{"formula": "Ag7Ti3C2", "sg": "No. 164", "xc": "DFT (r2SCAN)", "density ρ [g/cm3]": 8.35, "formation energy with respect to competing phases [meV per atom]": 26, "energy of cohesion [eV atom⁻¹]": 4.46, "total DOS at the Fermi energy [per eV per atom]": 0.30}
{"formula": "Ti4AlSi2N8", "sg": "No. 166", "xc": "DFT (r2SCAN)", "density ρ [g/cm3]": 4.38, "formation energy with respect to competing phases [meV per atom]": 97, "energy of cohesion [eV atom⁻¹]": 6.23, "total DOS at the Fermi energy [per eV per atom]": 0.20}
{"formula": "NaB12 (110)", "sg": "No. 225", "xc": "DFT (r2SCAN)", "electron work function [eV]": 4.35}
{"formula": "Ag2BiNi2As3O12", "sg": "No. 142", "xc": "r2SCAN+U", "density ρ [g/cm3]": 6.55, "formation energy with respect to competing phases [meV per atom]": 31}